gas-phase ion-pair formation e⁻ + tBu-amd → CH3CNC(CH3)3⁺ + NtBu⁻ + e⁻, parent molecule: the neutral radical of the N,N'-di-tert-butylacetamidinato ligand / PBE0-D3(BJ)//ωB97X-D3(BJ) (remark: not checked against measurements) / thermochemical threshold energy at 0 K: 8.27 eV
the gas-phase dissociative electron attachment e⁻ + BCl3(thf) → BCl2(thf) + Cl⁻, thf: tetrahydrofuran / B2GP-PLYP-D3(BJ)//ωB97X-D3(BJ) (remark: not checked against measurements) / thermochemical threshold energy at 0 K: 1.44 eV